First-principles data

Within HSE06, InAl4AsSbP3 [Cm] is found to have an energy of mixing from InAl4AsSb4 and InAl4AsP4 in the Imm2 structure of 31.72 meV/atom.